* LiYTl2 [Fm-3m]: r²SCAN resistivity at 300 K 21.2 μΩ cm
* Nd6Ti8O25 [P-1]: HSE (remark: 4f levels left out) computed band gap 3.84 eV
* TlAgCdSe₂ [P2/m, monoclinic]: r2SCAN+rVV10 lowest optical vibration at Γ 28 cm⁻¹, top vibration frequency 184 cm⁻¹
* Sc₂CO [P6₃/mmc, hexagonal]: r²SCAN net moment 0.00 μB per atom
* PaSbO₄ [I4₁/amd, tetragonal]: r²SCAN volume 13.2 Å³ per atom
* LaPaO₄ [P4/mmm, tetragonal]: r²SCAN electronic permittivity 5.16, lowest optical vibration at Γ 115 cm⁻¹, highest vibration at Γ, with the longitudinal shift 612 cm⁻¹, mean frequency of the polar vibrations 201 cm⁻¹
* MgGa4N4 [R-3m]: HSE computed least direct gap 2.56 eV, density 5.73 g/cm³, energy above competing phases 61 meV/atom
* TlAs [F4̄3m, cubic]: r²SCAN density 7.54 g/cm³, cohesive energy 2.42 eV/atom, states at Fermi level 0.017 per eV per atom
* Ag₄CoSc₃O₈ [R3̄m, rhombohedral]: r2SCAN+rVV10 volume 12.8 Å³ per atom
* Li2TbGa [Fm-3m]: r²SCAN density 5.64 g/cm³, energy above competing phases 55 meV/atom, states at Fermi level 0.18 per eV per atom
* NaBiS₂ [C2/c, monoclinic]: r²SCAN net moment 0.00 μB per atom
* CaAu₂O₄ [I4₁/a, tetragonal]: a calculation of effective masses (r2SCAN on HSE06's structure, without spin-orbit coupling) mean hole mass in r2SCAN 5.59 mₑ, density-of-states mass of the electrons 3.54 mₑ, electron mass in the lightest direction 1.93 mₑ, electron mass in the heaviest direction 6.40 mₑ, electrons' distance to the next band at their edge 0.87 eV, density-of-states mass of the holes 15.70 mₑ
* MoAs₂Te₂ [P3m1, trigonal]: r²SCAN computed least direct gap 1.09 eV
* antifluorite Mg₂C: r2SCAN, at 300 K with vibrations volume at 300 K with vibrations by r2SCAN 13.53 Å³ per atom
* Hg₂PO₃F [P1, triclinic]: vdW-DF3-opt2 density 6.60 g/cm³
* TlSr₂CaCu₂O₇ [P4/mmm, tetragonal]: r2SCAN+rVV10 net moment 0.00 μB per atom